Calculated properties

formula  symmetry  functional  result
AlCrV2O8 (aluminum chromium vanadium oxide)  P-1  r2SCAN+U  lowest zone-center optical phonon frequency 112 cm-1
Rb2PtAs2 (rubidium platinum arsenide)  Cmcm  r2SCAN+rVV10  lowest zone-center optical phonon frequency 32 cm-1; maximum zone-center phonon frequency with LO-TO splitting 291 cm-1
TiTaVO6  P42nm  r2SCAN meta-GGA  lowest zone-center optical phonon frequency 44 cm-1
Al2Sc5LuLa8O24  P-1  r2SCAN meta-GGA  lowest zone-center optical phonon frequency 74 cm-1; maximum zone-center phonon frequency with LO-TO splitting 701 cm-1; average frequency ω_avg of the polar lattice vibrations 168 cm-1
LiInGa2 intermetallic  P4/mmm  r2SCAN meta-GGA  lowest zone-center optical phonon frequency 57 cm-1; maximum zone-center phonon frequency without the nonanalytic correction 295 cm-1
Ge3SiS8  C2  r2SCAN+rVV10  lowest zone-center optical phonon frequency 20 cm-1; maximum zone-center phonon frequency with LO-TO splitting 564 cm-1; maximum principal static relative permittivity 6.9
alpha-MoHg2O4  -  r2SCAN+rVV10  lowest zone-center optical phonon frequency 47 cm-1; maximum zone-center phonon frequency with LO-TO splitting 900 cm-1
orthorhombic VCaO3  -  r2SCAN+U  lowest zone-center optical phonon frequency 139 cm-1
CrMg3Li6Ge2O12  P1  r2SCAN+U  lowest zone-center optical phonon frequency 104 cm-1
NiTa2O6 (nickel tantalum oxide)  P4_2/mnm  r2SCAN+U  lowest zone-center optical phonon frequency 28 cm-1
MnV5O12 (manganese vanadium oxide)  P1  r2SCAN+U  lowest zone-center optical phonon frequency 74 cm-1
CuTa2O6 (copper tantalum oxide)  C2/m  r2SCAN+U  lowest zone-center optical phonon frequency -37 cm-1
Al5Gd3O12 garnet  -  r2SCAN meta-GGA  lowest zone-center optical phonon frequency 92 cm-1
Y2IrO6 (yttrium iridium oxide)  P2_1/c  r2SCAN meta-GGA  lowest zone-center optical phonon frequency 77 cm-1
GdTiMoO6 (gadolinium titanium molybdenum oxide)  Pmc2_1  r2SCAN+U  lowest zone-center optical phonon frequency 38 cm-1
Pb7Sb2F20  C2/m  r2SCAN+rVV10  lowest zone-center optical phonon frequency 23 cm-1; maximum zone-center phonon frequency with LO-TO splitting 534 cm-1; total (electronic + ionic) dielectric constant normal to the layers 21.04
SiTeO4  P2_1/m  r2SCAN+D4  lowest zone-center optical phonon frequency 64 cm-1; maximum zone-center phonon frequency with LO-TO splitting 1118 cm-1; total (electronic + ionic) dielectric constant normal to the layers 6.44
SrAl2O4  C2  r2SCAN+rVV10  lowest zone-center optical phonon frequency 76 cm-1; maximum zone-center phonon frequency with LO-TO splitting 950 cm-1
TiV2O6 (titanium vanadium oxide)  Pnnm  r2SCAN+U  lowest zone-center optical phonon frequency 26 cm-1